Q: What does r2SCAN meta-GGA give for 47ZrO₂·27HfO₂·26PbO glass (remark: a learned potential made the glass)?
A: The εs is 22.2.

Task: estimate the r2SCAN with HSE06's shift result for 71ZnO·29MgO glass (remark: a learned potential made the glass).
Answer: refractive index at a wavelength of 633 nm 1.958

Task: estimate the r2SCAN meta-GGA result for Ge₆As₃₀Te₁₇Se₄₇ glass (remark: a learned potential made the glass).
Answer: εs 14.6

Task: estimate the r2SCAN meta-GGA result for Ga₁₆Ge₂₅Se₅₉ glass (remark: a learned potential made the glass).
Answer: εs 13.4

Task: estimate the r2SCAN meta-GGA result for amorphous Al65Si19La16 oxide (remark: a learned potential made the glass).
Answer: εs 9.96

Q: What does r2SCAN meta-GGA give for 80.2In₂O₃·19.8HfO₂ glass (remark: a learned potential made the glass)?
A: The εs is 17.1.

Task: estimate the r2SCAN meta-GGA result for 85.1SiO₂·6.4Al₂O₃·8.5CaO glass (remark: a learned potential made the glass).
Answer: εs 4.70

Task: estimate the r2SCAN meta-GGA result for 17ZrO₂·83TeO₂ glass (remark: a learned potential made the glass).
Answer: εs 22.8